Calculations on ordered Mo$_{0.5}$W$_{0.5}$O$_{2}$ [P4/mmm] with DFT-PBEsol (remark: doubtful: the cell and its end members may not have kept one structure) yield a formation energy referenced to the Fm$\bar{3}$m phases of MoO$_{2}$ and WO$_{2}$ of -58.58 meV atom⁻¹.